Relaxed structures from a DFT study of one Ca atom on free-standing monolayer 1T-PtSe2 with one Pt vacancy

They can include metastable forms and reference structures, such as a clean host or a free molecule. Learned potentials proposed many of the starting structures, and made any amorphous part.

A slab (CaPt15Se32), relaxed in r2SCAN+rVV10:
48
Lattice="14.737 0 0 -7.3685 12.7626 0 0 0 17" pbc="T T F"
Ca 7.343 10.139 6.832
Se 1.928 1.077 7.239
Se 5.513 1.02 7.332
Se 9.227 1.017 7.333
Se 12.829 1.078 7.259
Se 0 4.225 7.313
Se 3.702 4.199 7.297
Se 7.368 4.216 7.343
Se 11.04 4.2 7.304
Se -1.834 7.398 7.325
Se 1.833 7.394 7.328
Se -3.732 10.591 7.327
Se -0.009 10.608 7.301
Se 3.722 10.57 7.348
Se 5.537 7.441 7.366
Se 9.183 7.451 7.354
Se 7.374 12.577 8.5
Pt 1.838 3.158 8.639
Pt 12.901 3.16 8.647
Pt 1.836 9.521 8.642
Pt 5.526 3.148 8.66
Pt 9.213 3.145 8.66
Pt -0.001 6.337 8.665
Pt 3.654 6.323 8.66
Pt 7.366 6.344 8.684
Pt 11.07 6.328 8.652
Pt -1.846 9.516 8.651
Pt 5.496 9.508 8.731
Pt -3.695 12.724 8.65
Pt 0.001 12.717 8.655
Pt 3.7 12.717 8.65
Pt -5.471 9.514 8.756
Se 3.673 2.085 9.975
Se 7.37 2.08 9.987
Se 11.064 2.081 9.978
Se -1.851 5.261 9.964
Se 1.842 5.256 9.966
Se 5.516 5.278 9.987
Se 9.217 5.276 9.984
Se 0.013 8.473 9.977
Se 7.37 8.494 10.005
Se -5.456 11.593 10.036
Se 1.869 11.65 9.964
Se 5.474 11.587 10.023
Se -1.866 11.651 9.968
Se 0.001 2.342 10.095
Se -3.488 8.351 10.104
Se 3.383 8.303 10.168

A slab (CaPt15Se32), relaxed in r2SCAN+rVV10:
48
Lattice="14.737 0 0 -7.3685 12.7626 0 0 0 17" pbc="T T F"
Ca 7.371 10.098 6.839
Se 1.907 1.093 7.28
Se 12.837 1.092 7.279
Se 0.004 4.24 7.337
Se 3.708 4.215 7.316
Se 11.037 4.215 7.316
Se -1.829 7.412 7.346
Se 1.836 7.412 7.346
Se 0.004 10.621 7.324
Se 5.515 1.037 7.351
Se 9.23 1.037 7.351
Se 7.372 4.232 7.365
Se 5.558 7.461 7.375
Se 9.186 7.462 7.374
Se -3.724 10.594 7.361
Se 3.732 10.593 7.361
Se 7.373 12.576 8.476
Pt -1.834 3.18 8.667
Pt 1.841 3.18 8.667
Pt 5.528 3.162 8.681
Pt 9.216 3.162 8.681
Pt -3.657 6.341 8.674
Pt 3.664 6.341 8.674
Pt 0.004 6.353 8.686
Pt 7.372 6.359 8.708
Pt -1.84 9.536 8.667
Pt 1.847 9.535 8.668
Pt -3.697 12.737 8.67
Pt 0.004 12.733 8.673
Pt 3.705 12.737 8.67
Pt -5.476 9.522 8.78
Pt 5.484 9.522 8.78
Se 3.676 2.099 9.997
Se 7.372 2.094 10.008
Se 11.069 2.099 9.997
Se -1.843 5.272 9.983
Se 1.851 5.272 9.984
Se 5.521 5.292 10.006
Se 9.224 5.292 10.006
Se 0.004 8.49 9.999
Se 7.372 8.506 10.037
Se -1.865 11.67 9.984
Se 1.872 11.67 9.984
Se -3.454 8.353 10.142
Se 3.46 8.353 10.144
Se -5.454 11.603 10.053
Se 5.463 11.603 10.052
Se 0.004 2.428 10.161

A slab (CaPt15Se32), relaxed in r2SCAN+rVV10:
48
Lattice="14.737 0 0 -7.3685 12.7626 0 0 0 17" pbc="T T F"
Se -0.002 0.421 6.386
Se 2.127 1.163 7.323
Se 12.606 1.163 7.323
Se -0.002 4.245 7.493
Se 3.733 4.254 7.537
Se 11 4.254 7.538
Se 5.478 1.02 7.552
Se 9.255 1.02 7.553
Se 7.367 4.222 7.608
Se -1.86 7.418 7.594
Se 1.856 7.418 7.594
Se -0.002 10.576 7.571
Se 5.576 7.47 7.699
Se 9.157 7.47 7.699
Se -3.797 10.544 7.665
Se 3.793 10.544 7.665
Pt 1.843 3.161 8.799
Pt 12.89 3.161 8.799
Pt 5.517 3.143 8.906
Pt 9.216 3.143 8.906
Pt -0.002 6.34 8.887
Pt 3.677 6.34 8.936
Pt 11.056 6.34 8.936
Pt -1.87 9.527 8.924
Pt 1.866 9.527 8.924
Pt -3.726 12.685 8.943
Pt -0.002 12.712 8.874
Pt 3.723 12.685 8.944
Pt 7.367 6.327 9.002
Pt 5.529 9.475 9.134
Pt 9.205 9.475 9.134
Ca 7.366 12.274 9.132
Se 3.642 2.096 10.203
Se 7.367 2.068 10.217
Se 11.092 2.096 10.203
Se -0.002 2.219 10.222
Se -1.817 5.211 10.185
Se 1.813 5.211 10.185
Se -0.002 8.451 10.245
Se -1.838 11.681 10.206
Se 1.834 11.681 10.206
Se 5.502 5.244 10.271
Se 9.232 5.244 10.271
Se -3.553 8.386 10.347
Se 3.549 8.385 10.347
Se 7.367 8.429 10.391
Se -5.161 11.457 10.614
Se 5.157 11.457 10.614

A slab (CaPt15Se32), relaxed in r2SCAN+rVV10:
48
Lattice="14.737 0 0 -7.3685 12.7626 0 0 0 17" pbc="T T F"
Se 2.015 1.118 6.896
Se 12.723 1.118 6.901
Se 5.5 1.007 6.982
Se 9.236 1.008 6.983
Se -0.001 4.207 7.001
Se 3.678 4.194 6.979
Se 7.364 4.2 6.985
Se 11.051 4.194 6.974
Se -1.848 7.396 6.952
Se 1.848 7.396 6.956
Se 9.161 7.445 7.012
Se 5.567 7.453 7.022
Se -3.764 10.576 7.003
Se 0.001 10.59 6.959
Se 3.766 10.58 7.01
Ca 7.374 11.9 7.451
Pt 5.518 3.133 8.308
Pt 9.213 3.135 8.307
Pt 1.84 3.167 8.346
Pt 12.89 3.171 8.344
Pt -0.001 6.35 8.297
Pt 3.688 6.337 8.29
Pt 7.365 6.324 8.337
Pt 11.044 6.338 8.284
Pt -1.862 9.521 8.281
Pt 1.863 9.522 8.282
Pt -3.676 12.702 8.346
Pt -0.001 12.713 8.289
Pt 5.561 9.49 8.415
Pt 9.18 9.481 8.408
Pt 3.675 12.706 8.35
Se 7.366 2.07 9.627
Se -1.856 5.311 9.626
Se 1.848 5.306 9.63
Se 5.514 5.259 9.639
Se 9.218 5.261 9.635
Se 0 8.476 9.609
Se -1.824 11.63 9.636
Se 1.823 11.631 9.638
Se 3.687 2.075 9.653
Se 11.044 2.082 9.653
Se -3.57 8.395 9.682
Se 3.568 8.395 9.688
Se 7.37 8.435 9.698
Se -0.008 2.558 9.919
Se -5.151 11.421 9.925
Se 5.155 11.436 9.932
Se -0.003 0.041 10.104

A slab (CaPt15Se32), relaxed in r2SCAN+rVV10:
48
Lattice="14.737 0 0 -7.3685 12.7626 0 0 0 17" pbc="T T F"
Se 2.105 1.218 6.976
Se 12.627 1.217 6.977
Se 7.366 10.328 6.976
Se 5.524 1.065 7.164
Se 9.207 1.064 7.164
Se -0.001 4.256 7.177
Se 3.682 4.256 7.162
Se 7.368 4.256 7.163
Se 11.05 4.255 7.163
Se -1.843 7.447 7.187
Se 1.838 7.447 7.187
Se 5.523 7.447 7.163
Se 9.209 7.446 7.163
Se -3.685 10.637 7.179
Se -0.003 10.634 7.187
Se 3.682 10.636 7.178
Ca -0.001 0 8.495
Pt 3.683 0.001 8.501
Pt 7.365 0.001 8.503
Pt 11.049 0.001 8.501
Pt -1.844 3.192 8.5
Pt 1.842 3.194 8.5
Pt 5.523 3.192 8.49
Pt 9.21 3.191 8.491
Pt -0.003 6.38 8.514
Pt 3.683 6.383 8.503
Pt 7.366 6.384 8.49
Pt 11.051 6.382 8.502
Pt -5.528 9.572 8.501
Pt -1.846 9.573 8.516
Pt 1.841 9.574 8.514
Pt 5.524 9.573 8.502
Se 3.683 2.129 9.825
Se 7.366 2.131 9.818
Se 11.051 2.129 9.825
Se -1.844 5.317 9.841
Se 1.839 5.318 9.841
Se 5.526 5.318 9.818
Se 9.206 5.318 9.818
Se -3.687 8.509 9.842
Se -0.001 8.509 9.842
Se 3.682 8.51 9.841
Se 7.367 8.509 9.825
Se -1.846 11.7 9.842
Se 1.84 11.7 9.842
Se -0.001 2.429 10.021
Se -5.267 11.548 10.024
Se 5.262 11.55 10.024

A slab (Pt15Se32), relaxed in r2SCAN+rVV10:
47
Lattice="14.737 0 0 -7.3685 12.7626 0 0 0 17" pbc="T T F"
Se 1.952 1.078 7.089
Se 12.777 1.081 7.088
Se 5.509 1.01 7.207
Se 9.227 1.01 7.208
Se -0.002 4.212 7.161
Se 3.682 4.209 7.201
Se 7.368 4.215 7.21
Se 11.052 4.21 7.202
Se -1.856 7.404 7.176
Se 1.854 7.404 7.175
Se 5.552 7.456 7.249
Se 9.183 7.455 7.249
Se -3.753 10.587 7.202
Se -0.001 10.595 7.189
Se 3.752 10.588 7.202
Se 7.364 12.551 8.398
Pt 1.834 3.133 8.497
Pt 5.523 3.145 8.528
Pt 9.212 3.145 8.529
Pt 12.9 3.133 8.498
Pt -0.001 6.342 8.489
Pt 3.683 6.339 8.524
Pt 11.051 6.339 8.525
Pt -1.871 9.532 8.498
Pt 1.869 9.532 8.498
Pt -3.698 12.717 8.52
Pt -0.001 12.714 8.527
Pt 3.697 12.717 8.523
Pt 7.367 6.343 8.559
Pt 5.543 9.517 8.609
Pt 9.192 9.517 8.608
Se -0.001 2.017 9.759
Se 3.673 2.085 9.848
Se -1.821 5.259 9.827
Se 1.819 5.259 9.827
Se -0.001 8.459 9.827
Se -1.872 11.645 9.842
Se 1.87 11.645 9.842
Se 7.367 2.079 9.852
Se 11.061 2.085 9.85
Se 5.517 5.27 9.862
Se 9.218 5.271 9.863
Se -3.617 8.44 9.88
Se 3.614 8.439 9.88
Se 7.368 8.476 9.889
Se -5.483 11.609 9.909
Se 5.48 11.607 9.912
